First-principles data

Ru2Al3 in I4/mmm, F at a vacancy of Ru near Ru on Al's site, replacing one 2a Al atom by PBEsol (remark: not checked against measurements) -> formation energy relative to that of off-center F on Al's site, at the 2a Al site -1.91 eV